cubic Co (Fm-3m), helium interstitial (He_i), ferromagnetic state, most favorable site, He–Co coordination number 4 | RPBE | Bader charge of He -0.12 e | Bader volume of He 3.7 Å³ | magnetic moment of He 0.02 μB | change in total magnetic moment from the perfect crystal -0.5 μB
orthorhombic IrSi (Pnma), V_Ir–He complex, He with 6 Si and 4 Ir neighbors | DFT (r2SCAN) | Bader charge of He -0.11 e | Bader volume of He 5.2 Å³